crystal; space group; functional; result
Ag1 Ca4 Ga3; Pmm2; r²SCAN; "interband ε2 (0.5 eV) 49; interband ε2 (0.75 eV) 29; interband ε2 (1 eV) 29; interband ε2 (1.25 eV) 25; interband ε2 (1.5 eV) 17; interband ε2 (2 eV) 13"
In6 Mg1 Sr1; P4/mmm; r²SCAN; "interband ε2 (0.5 eV) 70; interband ε2 (0.75 eV) 55; interband ε2 (1 eV) 42; interband ε2 (1.25 eV) 41; interband ε2 (1.5 eV) 37; interband ε2 (2 eV) 23"
TiCoPtZn; F-43m; r²SCAN; "interband ε2 (0.5 eV) 50; interband ε2 (0.75 eV) 17; interband ε2 (1 eV) 19; interband ε2 (1.25 eV) 18; interband ε2 (1.5 eV) 19; interband ε2 (2 eV) 26"
YAgZn4; F-43m; r²SCAN; "interband ε2 (3 eV) 12; interband ε2 (5 eV) 5.3"
Al1 Rh1 U1; P-62m; r²SCAN; "interband ε2 (3 eV) 16; interband ε2 (5 eV) 11"
Al5 Ba1; P6/mmm; r²SCAN; "interband ε2 (0.5 eV) 77; interband ε2 (0.75 eV) 72; interband ε2 (1 eV) 47; interband ε2 (1.25 eV) 27; interband ε2 (1.5 eV) 24; interband ε2 (2 eV) 27"
Ni1 O2 Rh1; R-3m; r2SCAN+U; "interband ε2 (0.5 eV) 20; interband ε2 (0.75 eV) 22; interband ε2 (1 eV) 29; interband ε2 (1.25 eV) 23; interband ε2 (1.5 eV) 12; interband ε2 (2 eV) 6.5"
Au1 Hf4 In1 N2; P-6m2; r²SCAN; "interband ε2 (3 eV) 13; interband ε2 (5 eV) 6.8"
Cu2 Pd5 Zn2; Cm; r²SCAN; "interband ε2 (3 eV) 10; interband ε2 (5 eV) 5.9"
Cu1 Hf5 Sb3; P63/mcm; r²SCAN; "interband ε2 (3 eV) 13; interband ε2 (5 eV) 12"
ordered InSb0.75As0.25; P-43m; r2SCAN+rVV10; "interband ε2 (3 eV) 11; interband ε2 (5 eV) 10"
Ca1 Hf2 Rh3; P4/mmm; r²SCAN; "interband ε2 (0.5 eV) 63; interband ε2 (0.75 eV) 44; interband ε2 (1 eV) 30; interband ε2 (1.25 eV) 22; interband ε2 (1.5 eV) 17; interband ε2 (2 eV) 9.8"
ScNiRhIn; F-43m; r²SCAN; "interband ε2 (3 eV) 14; interband ε2 (5 eV) 7.8"
Hf2 Sc1 Si2; P4/mbm; r²SCAN; "interband ε2 (3 eV) 14; interband ε2 (5 eV) 10"
F6 Y1 Zn1; Fm-3m; r²SCAN; "interband ε2 (0.5 eV) 4.8; interband ε2 (0.75 eV) 0.07; interband ε2 (1 eV) 1.0; interband ε2 (1.25 eV) 0.46; interband ε2 (1.5 eV) 0.23; interband ε2 (2 eV) 0.03"
Al1 Cu1 Ga1 Ni1; F-43m; r²SCAN; "interband ε2 (3 eV) 12; interband ε2 (5 eV) 15"
Ge3 La2 Ni1; Pmm2; r²SCAN; "interband ε2 (0.5 eV) 33; interband ε2 (0.75 eV) 37; interband ε2 (1 eV) 29; interband ε2 (1.25 eV) 31; interband ε2 (1.5 eV) 24; interband ε2 (2 eV) 17"
Bi3 Zn3 Zr10; P-62m; r²SCAN; "interband ε2 (0.5 eV) 68; interband ε2 (0.75 eV) 43; interband ε2 (1 eV) 35; interband ε2 (1.25 eV) 25; interband ε2 (1.5 eV) 20; interband ε2 (2 eV) 20"
ordered Sr0.5Ca0.5Mg2; F-43m; r²SCAN; "interband ε2 (0.5 eV) 53; interband ε2 (0.75 eV) 50; interband ε2 (1 eV) 46; interband ε2 (1.25 eV) 23; interband ε2 (1.5 eV) 12; interband ε2 (2 eV) 4.7"
Al1 Au3 Ca2 Ge4; P-4m2; r²SCAN; "interband ε2 (0.5 eV) 40; interband ε2 (0.75 eV) 24; interband ε2 (1 eV) 21; interband ε2 (1.25 eV) 14; interband ε2 (1.5 eV) 12; interband ε2 (2 eV) 20"
Sn2 Zr1; Fddd; r²SCAN; "interband ε2 (3 eV) 20; interband ε2 (5 eV) 14"
Ir1 Ni4 Ti5; P4/mmm; r²SCAN; "interband ε2 (3 eV) 23; interband ε2 (5 eV) 12"
Ge1 Rh2 Y1; I4/mmm; r²SCAN; "interband ε2 (0.5 eV) 18; interband ε2 (0.75 eV) 15; interband ε2 (1 eV) 15; interband ε2 (1.25 eV) 18; interband ε2 (1.5 eV) 19; interband ε2 (2 eV) 21"
Ga1 Pd4 Si3 Y2; P-4m2; r²SCAN; "interband ε2 (3 eV) 6.2; interband ε2 (5 eV) 7.4"
Pd3 Sn4 Sr2 Zn1; P-4m2; r²SCAN; "interband ε2 (0.5 eV) 48; interband ε2 (0.75 eV) 34; interband ε2 (1 eV) 28; interband ε2 (1.25 eV) 20; interband ε2 (1.5 eV) 16; interband ε2 (2 eV) 11"
Ag6 Au5 Pt1; Immm; r²SCAN; "interband ε2 (0.5 eV) 45; interband ε2 (0.75 eV) 43; interband ε2 (1 eV) 24; interband ε2 (1.25 eV) 12; interband ε2 (1.5 eV) 8.5; interband ε2 (2 eV) 7.4"
Co1 Ru1 Ti1 Zn1; F-43m; r²SCAN; "interband ε2 (3 eV) 28; interband ε2 (5 eV) 7.6"
Bi2 Ca2 S1 Sc2; I4/mmm; r2SCAN+rVV10; "interband ε2 (3 eV) 12; interband ε2 (5 eV) 7.5"
Al2 La2 Mg1; P4/mbm; r²SCAN; "interband ε2 (0.5 eV) 65; interband ε2 (0.75 eV) 40; interband ε2 (1 eV) 30; interband ε2 (1.25 eV) 26; interband ε2 (1.5 eV) 23; interband ε2 (2 eV) 19"
Ca1 Cu1 P2; Cmcm; r²SCAN; "interband ε2 (0.5 eV) 23; interband ε2 (0.75 eV) 11; interband ε2 (1 eV) 7.7; interband ε2 (1.25 eV) 5.6; interband ε2 (1.5 eV) 5.0; interband ε2 (2 eV) 6.1"
Pd2 Rh1 Sc1; P4/mmm; r²SCAN; "interband ε2 (3 eV) 17; interband ε2 (5 eV) 8.3"
Hf4SiC2As; P-6m2; r²SCAN; "interband ε2 (0.5 eV) 54; interband ε2 (0.75 eV) 33; interband ε2 (1 eV) 23; interband ε2 (1.25 eV) 21; interband ε2 (1.5 eV) 24; interband ε2 (2 eV) 18"